Computed values

ωB97M-V/SMD//B3LYP-D4 with no outer waters run on water-solvated [Ce(C2H4NO2)3(H2O)3] complex, tricapped trigonal prismatic, doublet, ligand bound by 3 amine N and 3 carboxyl O; ligand, in any protonation state: glycinate finished: IAO-derived charge on the cerium atom = 1.30 e, mean intrinsic atomic orbital charge per glycinate ligand = -0.57 e, average net charge per water ligand from IAO population analysis = 0.13 e, partial charge on the most positive H atom from intrinsic atomic orbital analysis = 0.425 e, electron spin population at the cerium centre = 1.01